{"compound": "RuAl(110)-supported Pd_4 cluster (bare support)", "system": "lowest form found, unreacted with the surface", "method": "RPBE", "remark": "the same calculation in r2SCAN+rVV10 missed its lab check", "cluster binding energy per atom vs. separated adatoms on the surface (positive = bound) [eV]": 0.05, "energy cost of splitting off one atom as an isolated adatom [eV]": 0.13, "cluster binding energy per atom with respect to atoms in vacuum (> 0 if bound) [eV]": 3.31, "splitting energy into 2-atom + 2-atom adsorbed clusters [eV]": 0.19}
{"compound": "(NH2 + H)/AlN(10-10) (one Al-NH2 bond per top Al, one N-H bond per top N)", "system": "B atom (bonded to 3 Cl, and to N of the surface) of intact adsorbed BCl3, coverage 1.08 per nm²", "method": "HSE06 ΔSCF on r2SCAN+rVV10 geometries", "remark": "its lab check passed, but had no case like this", "B 1s binding energy (referenced to the vacuum level of the adsorbate-free surface, calibrated to one measured line) [eV]": 196.65}
{"compound": "wurtzite Al0.67Sc0.33N(0001) capacitor with short-circuited Pt(111) electrodes", "system": "8 cation planes thick, ordered alloy with zigzag chains of the rarer cation, fcc Pt strained to fit the film, single domain, with 1/3 F added for each outermost cation at its top interface, polarized toward the top interface", "method": "TASK on r2SCAN+rVV10 geometries", "remark": "the same calculation in HSE06 missed its lab check", "electron Schottky barrier height with polarization pointing away from the interface [eV]": 2.22, "Φn (P pointing toward the interface) [eV]": 1.30, "p-type Schottky barrier with polarisation pointing away from the interface [eV]": 1.50, "hole Schottky barrier height with polarization pointing toward the interface [eV]": 2.42}
{"compound": "Cu substituting for Si at the Σ9 (221)[1-10] symmetric tilt grain boundary in fluorite CoSi2", "system": "one solute atom per 1.27 nm²", "method": "RPBE", "remark": "not checked against measurements", "segregation energy at the most stable site, relative to a substitutional site in bulk CoSi2 (negative = favorable segregation) [eV]": -0.53}
{"compound": "bare θ-TaN(0001), ending in Ta", "system": "surface Ta atom (bonded to H and 3 N; level with the adsorbate-free surface's top heavy atom) beside reacted acetic acid (split into C2H3O (on Ta), O (on Ta) and H (on Ta)), coverage 1.12 per nm²", "method": "r2SCAN ΔSCF on r2SCAN+rVV10 geometries", "remark": "its lab check passed, but had no case like this; the surface is metastable, as it has a lower form; its calibration, in a metal, may not carry over; other products may be lower", "binding energy of the Ta 4f7/2 photoemission line (zero at the Fermi level, calibrated using one measured line) [eV]": 22.73}
{"compound": "amorphous In-Ga oxide (In:Ga = 1:2)", "system": "O atom (bonded to 3 Ga; 2.65 Å from the defect) at interstitial H (charge -1; as H on metal; nearest metals Ga at 1.5 Å, Ga at 2.5 Å, Ga at 3.0 Å, Ga at 3.1 Å and Ga at 3.3 Å)", "method": "LAK on r2SCAN geometries", "remark": "such values missed their lab check; a learned potential made the glass; usually not the lowest form at this charge", "¹⁷O quadrupolar coupling constant C_Q [MHz]": 6.28}
{"compound": "GaN", "system": "(Li_i + B_Ga) complex, charge +1, Cs symmetry, local vibrational mode: the 3rd highest of 9, in a phonon gap", "method": "r2SCAN", "remark": "its lab check passed, but had no case like this", "harmonic vibrational wavenumber [cm⁻¹]": 516, "harmonic frequency with ⁶Li replacing ⁷Li at the defect's Li site [cm⁻¹]": 517, "harmonic local-mode frequency with boron-10 substituted for the defect's boron-11 atom [cm⁻¹]": 519}
{"compound": "single Sb adatom on clean Si(100)-p(2×2) with buckled dimers", "method": "transition-state theory on HSE06//r2SCAN+rVV10 with r2SCAN+rVV10's prefactor", "remark": "the same calculation in r2SCAN+rVV10 missed its lab check on barriers; the adatom is metastable, as it's lower once it enters or rearranges the surface; probably depends on the cell's size", "site-to-site jump frequency per path along the second-easiest direction at 25 °C [s⁻¹]": 8.5e-11, "site-to-site jump frequency per path along the second-easiest direction at 100 °C [s⁻¹]": 2.4e-06, "site-to-site jump frequency per path along the second-easiest direction at 250 °C [s⁻¹]": 0.29, "site-to-site jump frequency per path along the second-easiest direction at 400 °C [s⁻¹]": 190}
{"compound": "wurtzite ZnS alloyed with Cd at 33.3% of the cation sites", "system": "stress-free, one quasi-random Zn32Cd16S48 cell, uniform polarization reversal through the layered hexagonal structure", "method": "r2SCAN+rVV10", "remark": "not checked against measurements", "ΔEsw (switching barrier) [meV per formula unit]": 288.9, "energy of the polarization-reversed state with respect to the starting state, for a fixed dopant arrangement [meV per formula unit]": 0.1, "switched charge density along c divided by two (Ps) [μC/cm²]": 60.2}
{"compound": "Zr–O bond cleavage in Zr(OH)3-OZr(OH)3 (ZrO2 cluster model) by HO2⁻ in aqueous solution with the anion's O–O bond left intact", "system": "3 further explicit waters, etchant at 1 mol/L, a second alternative to the lowest path found, a path on which the metal first binds the new group", "method": "ωB97M-V/C-PCM//B3LYP-D4", "remark": "this method missed its lab check; the metal has fewer neighbors than in many solids, so may react far more easily than its film; the metal may hold too few waters; ωB97M-V's barriers on metals are below measured ones; forms with a further bridge, which can be much lower, were left out", "effective activation Gibbs energy at 25 °C (maximum rise above the lowest preceding minimum, reactants included) [kJ mol⁻¹]": 43.4}
{"compound": "hydroxylated α-Al2O3(0001), with 15.3 bridging OH per nm²", "system": "intact adsorbed 2,2,6,6-tetramethyl-3,5-heptanedione (enol), coverage 0.73 per nm²", "method": "r2SCAN on r2SCAN+rVV10 geometries", "ΔE_vac (adsorbate-covered minus adsorbate-free surface) [eV]": -0.47}
{"compound": "bare (0001) β-Si3N4", "system": "intact adsorbed Si2Cl6, coverage 0.67 per nm²", "method": "r2SCAN on r2SCAN+rVV10 geometries", "remark": "the surface is metastable, as it has a lower form; partly dissociated, with a bond stretched by over 18%; at best metastable, as a reacted form is lower", "ΔE_vac (adsorbate-covered minus adsorbate-free surface) [eV]": 0.32}